Compound & Space group & Case & Functional & Density of states within about 0.4 eV of the Fermi energy [states/eV per atom] \\
\hline
TiTaW6 & #123 & Bi(Ta) center, 1 in 4 & OFR2 & 0.615 \\